Computed values

yttrium oxybromide [R3̄m, No. 166] (scheme: MBD-FI, parts: layers) was studied in HSE06+TS (on r2SCAN+rVV10's structures), where its exfoliation energy in HSE06+TS equals 21.0 meV/Å².

TaSeCl3 [Cmce] (scheme: MBD-FI, parts: layers) was studied in HSE06+TS (on r2SCAN+rVV10's structures), where its exfoliation energy in HSE06+TS equals 15.4 meV/Å².